Calculated properties

Task: estimate the GGA-PBEsol result for CaGaN (P4/nmm) (after r2SCAN structural relaxation).
Answer: average carrier speed at the Fermi level 8.68 ×10⁵ m/s